[r²SCAN] Pd6In5Sn [Cmmm, #65]: reflectance (450 nm) = 46 %, reflectance (550 nm) = 54 %, reflectance (633 nm) = 58 %, reflectance (650 nm) = 60 %
[r²SCAN] HfPd14Zn [P4/mmm]: reflectance (450 nm) = 57 %, reflectance (550 nm) = 61 %, reflectance (633 nm) = 66 %, reflectance (650 nm) = 66 %